Computed values

A Ga atom (bonded to 4 O; 3.19 Å from the defect) at interstitial H (charge -1; as H on metal; nearest metals Zn at 1.6 Å, Ga at 1.7 Å, Ga at 3.2 Å, Ga at 3.5 Å and Zn at 3.6 Å) in amorphous In-Ga-Zn oxide (In:Ga:Zn = 2:3:1) was studied in HSE06 on r2SCAN geometries (remark: such values missed their lab check; a learned potential made the glass; usually not the lowest form at this charge; the sign means little, as η is near 1), where its quadrupole coupling C_Q of ⁷¹Ga equals -27.0 MHz.
A Ga atom (bonded to 4 O; 2.97 Å from the defect) at an O vacancy holding one H (charge +1; as H on metal; the missing O was bonded to 2 Ga and 1 Zn; nearest metals Ga at 2.1 Å, Zn at 2.3 Å, Ga at 2.4 Å, Ga at 3.0 Å and Zn at 3.2 Å) in amorphous ternary oxide containing gallium and zinc in a mole ratio of 1 to 2 was studied in HSE06 on r2SCAN geometries (remark: such values missed their lab check; a learned potential made the glass; includes a lasting rearrangement of the glass), where its quadrupole coupling C_Q of ⁷¹Ga equals 7.7 MHz.
Within HSE06 on r2SCAN geometries, a Ga atom (bonded to 5 O at 1.85 to 1.99 Å) (the lower in coupling of 2 such) in amorphous ternary oxide containing gallium and zinc in a mole ratio of 5 to 1 (defect-free, quenched sample 6) (remark: such values missed their lab check; a learned potential made the glass) is found to have a quadrupole coupling C_Q of ⁷¹Ga of 8.0 MHz.
A Ga atom (neighbours O at 1.82, 1.88 and 1.92 Å; H at 1.54 Å; nearest metal Ga at 3.15 Å; 1.54 Å from the defect) at an O vacancy holding one H (charge -1; as H on metal; the missing O was bonded to 3 Ga; nearest metals Ga at 1.7 Å, Ga at 1.9 Å, Ga at 2.1 Å, Ga at 3.1 Å and Ga at 3.3 Å) in amorphous Ga2O3 was studied in LAK on r2SCAN geometries (remark: such values missed their lab check; a learned potential made the glass; metals trap two of the electrons; includes a lasting rearrangement of the glass), where its quadrupole coupling C_Q of ⁷¹Ga equals -26.3 MHz and its field-gradient asymmetry η equals 0.61.
Within r²SCAN, a Ga atom (bonded to 6 O; to 5 O without the defect; 4.00 Å from the defect) at an O vacancy holding two H (charge 0; as two H on metals; the missing O was bonded to 3 Ga; nearest metals Ga at 1.6 Å, Ga at 2.1 Å, Ga at 2.4 Å, In at 3.3 Å and Ga at 3.4 Å) in amorphous ternary oxide containing indium and gallium in a mole ratio of 1 to 1 (remark: such values missed their lab check; a learned potential made the glass; includes a lasting rearrangement of the glass) is found to have a quadrupole coupling C_Q of ⁷¹Ga of -25.4 MHz and a field-gradient asymmetry η of 0.24.
Within r²SCAN, a Ga atom (bonded to 4 O; 3.46 Å from the defect) at an O vacancy holding one H (charge +1; as H on metal; the missing O was bonded to 1 In and 2 Ga; nearest metals Ga at 1.9 Å, In at 2.1 Å, Ga at 2.4 Å, Zn at 2.8 Å and In at 3.6 Å) in amorphous multicomponent oxide with In, Ga and Zn cations in a mole ratio of 1:2:1 (remark: such values missed their lab check; a learned potential made the glass) is found to have a quadrupole coupling C_Q of ⁷¹Ga of 21.0 MHz and a field-gradient asymmetry η of 0.58.
Within HSE06 on r2SCAN geometries, a Ga atom (bonded to 4 O; 3.19 Å from the defect) at an O vacancy with one H 2.2 Å away (charge -1; as H on metal; the missing O was bonded to 3 Ga; the metals nearest to the vacant site are Ga at 1.5 Å, Ga at 1.6 Å, Ga at 2.2 Å, In at 3.2 Å and Ga at 3.4 Å) in amorphous In-Ga oxide (In:Ga = 1:5) (remark: such values missed their lab check; a learned potential made the glass; metals trap two of the electrons, and in HSE06 such forms are almost never as stable as charge +1) is found to have a quadrupole coupling C_Q of ⁷¹Ga of -19.2 MHz.
Within HSE06 on r2SCAN geometries, a Ga atom (bonded to 4 O at 1.80 to 1.84 Å) in amorphous multicomponent oxide with In, Ga and Zn cations in a mole ratio of 1:1:4 (defect-free, quenched sample 5) (remark: such values missed their lab check; a learned potential made the glass) is found to have a quadrupole coupling C_Q of ⁷¹Ga of -12.4 MHz.
Within HSE06 on r2SCAN geometries, a Ga atom (bonded to 5 O; 2.38 Å from the defect) at interstitial H (charge -1; as a hydroxyl; nearest metals Zn at 2.4 Å, Ga at 2.4 Å, Ga at 2.5 Å, Ga at 2.7 Å and In at 2.9 Å) in amorphous multicomponent oxide with In, Ga and Zn cations in a mole ratio of 3:2:1 (remark: such values missed their lab check; a learned potential made the glass; metals trap two of the electrons, and in HSE06 such forms are almost never as stable as charge +1; includes a lasting rearrangement of the glass; the sign means little, as η is near 1) is found to have a quadrupole coupling C_Q of ⁷¹Ga of -21.7 MHz.
Within HSE06 on r2SCAN geometries, a Ga atom (bonded to 5 O; to 4 O without the defect; 2.54 Å from the defect) at interstitial H (charge -1; as a hydroxyl; nearest metals Ga at 2.5 Å, Ga at 2.5 Å, Ga at 2.6 Å, Ga at 3.0 Å and Ga at 3.1 Å) in amorphous ternary oxide containing gallium and zinc in a mole ratio of 2 to 1 (remark: such values missed their lab check; a learned potential made the glass; metals trap two of the electrons; includes a lasting rearrangement of the glass) is found to have a quadrupole coupling C_Q of ⁷¹Ga of -7.8 MHz.
Within LAK on r2SCAN geometries, a Ga atom (with a share of the trapped electrons; neighbours O at 1.88, 1.95 and 2.03 Å; nearest metal Zn at 2.51 Å; 1.62 Å from the defect) at an O vacancy with one H 2.1 Å away (charge -1; as H on metal; the missing O was bonded to 1 Ga and 2 Zn; the metals nearest to the vacant site are Zn at 1.4 Å, Ga at 1.6 Å, Zn at 2.8 Å, Zn at 3.4 Å and Zn at 3.6 Å) in InGaZnO4 in the amorphous phase (remark: such values missed their lab check; a learned potential made the glass; metals trap two of the electrons, and in HSE06 such forms are almost never as stable as charge +1) is found to have a quadrupole coupling C_Q of ⁷¹Ga of -33.3 MHz and a field-gradient asymmetry η of 0.42.
Within r²SCAN, a Ga atom (bonded to 4 O; 3.00 Å from the defect) at an O vacancy (charge +2; the missing O was bonded to 2 Ga and 1 Zn; nearest metals Ga at 3.0 Å, Zn at 3.0 Å, Ga at 3.0 Å, Ga at 3.0 Å and Ga at 3.7 Å) in amorphous ternary oxide containing gallium and zinc in a mole ratio of 1 to 1 (remark: such values missed their lab check; a learned potential made the glass; includes a lasting rearrangement of the glass) is found to have a quadrupole coupling C_Q of ⁷¹Ga of -11.7 MHz and a field-gradient asymmetry η of 0.85.
A Ga atom (bonded to 4 O; 3.53 Å from the defect) at an O vacancy (charge 0; the missing O was bonded to 2 In and 1 Zn; nearest metals In at 1.9 Å, Zn at 2.3 Å, Zn at 2.6 Å, In at 2.7 Å and Zn at 3.2 Å) in amorphous multicomponent oxide with In, Ga and Zn cations in a mole ratio of 2:1:2 was studied in HSE06 on r2SCAN geometries (remark: such values missed their lab check; a learned potential made the glass; it may ionize in a larger cell), where its quadrupole coupling C_Q of ⁷¹Ga equals 11.2 MHz.
A Ga atom (bonded to 5 O; 3.19 Å from the defect) at interstitial H (charge -1; as a hydroxyl; nearest metals Ga at 2.5 Å, Ga at 2.6 Å, In at 2.7 Å, In at 3.2 Å and Ga at 3.2 Å) in amorphous In-Ga oxide (In:Ga = 1:2) was studied in LAK on r2SCAN geometries (remark: such values missed their lab check; a learned potential made the glass; metals trap two of the electrons, and in HSE06 such forms are almost never as stable as charge +1), where its quadrupole coupling C_Q of ⁷¹Ga equals 14.5 MHz.
Within HSE06 on r2SCAN geometries, a Ga atom (neighbours O at 1.85, 1.85, 2.03 and 2.12 Å; H at 1.66 Å; nearest metal In at 3.04 Å; 1.66 Å from the defect) at an O vacancy holding two H (charge +2; as one H on metal and a hydroxyl; the missing O was bonded to 3 In and 1 Ga; nearest metals Ga at 1.8 Å, In at 2.2 Å, In at 2.5 Å, In at 2.8 Å and In at 3.6 Å) in amorphous multicomponent oxide with In, Ga and Zn cations in a mole ratio of 10:1:1 (remark: such values missed their lab check; a learned potential made the glass; includes a lasting rearrangement of the glass) is found to have a quadrupole coupling C_Q of ⁷¹Ga of 16.3 MHz and a field-gradient asymmetry η of 0.68.
A Ga atom (bonded to 5 O at 1.87 to 2.05 Å) in amorphous In-Ga-Zn oxide (In:Ga:Zn = 1:4:1) (defect-free, quenched sample 5) was studied in r²SCAN (remark: such values missed their lab check; a learned potential made the glass; the sign means little, as η is near 1), where its quadrupole coupling C_Q of ⁷¹Ga equals -5.2 MHz and its field-gradient asymmetry η equals 0.92.